Simulation summary

According to LDA + Landauer transport, Mn impurity at the bcc Mo Σ9 (114)[11̄0] symmetric tilt GB (occupying Mo lattice sites, 2.37 solutes per nm²) (remark: the same calculation in r2SCAN missed its lab check on pure metals' clean boundaries; what a magnetic solute adds depends strongly on the functional; the functionals differ on the solute's moment; may not be converged; its magnetic state is unsure) has an increase in resistance-area product over the clean boundary of -0.010 fΩ m², a specific resistance of 0.816 fΩ m², a R̄ of 51.1 % and a Landauer conductance per unit area of 0.6269 ×10¹⁵ S/m².
According to PBEsol + Landauer transport, S on the Ru site at the Σ3 (111)[11̄0] symmetric tilt grain boundary of CsCl-type RuAl (solute coverage 1.62 atoms/nm²) (remark: the same calculation in r2SCAN missed its lab check on pure metals' clean boundaries; may not be converged) has an increase in resistance-area product over the clean boundary of 0.26 fΩ m², a specific resistance of 1.75 fΩ m², a R̄ of 70.8 % and a Landauer conductance per unit area of 0.4039 ×10¹⁵ S/m².